{"compound": "unsupported 6-cation-layer ZrO2 (-111) slab cleaved from the monoclinic P21/c phase", "system": "Zr-site Zn doping in the outermost metal layer, 1 Zn and 1 vacant O site per 44 Å² of film, uncapped", "method": "LDA on r²SCAN+rVV10 geometries", "remark": "the same calculation in r2SCAN+rVV10 missed its lab check", "dopant segregation energy referenced to the mid-film site, negative when segregation is favored [eV per Zn]": -1.914}